With r²SCAN, we obtain for BaNb2O6 (R3m) a formation energy of -3.1 eV/atom.

With r²SCAN, we obtain for fergusonite lanthanum orthoniobate a static dielectric constant of 24. In experiments on LaNbO4 (C2/c), the static permittivity is 19.3 (ceramic, microwave frequency).

With GGA-PBEsol, we obtain for Pb3BiCuSnTe6 (P63) a net magnetic moment of 0.0 μB/atom.

With a calculation of effective masses (r²SCAN on HSE06's structure, without spin-orbit coupling), we obtain for BiScO3 (C2/c) a distance from the holes' edge to the other spin's of 0.00 eV.